Simulation summary

BLYP gives trigonal Pb<sub>2</sub>Sn<sub>2</sub>CdTe<sub>5</sub> (#156) a lowest optical phonon frequency at Γ (imaginary shown as negative) of 12.66 cm-1. HSE06 hybrid DFT predicts that monoclinic ordered BeSiP<sub>0.5</sub>Sb<sub>1.5</sub> (#5) has a lowest optical phonon frequency at Γ (imaginary shown as negative) of 96.96 cm-1.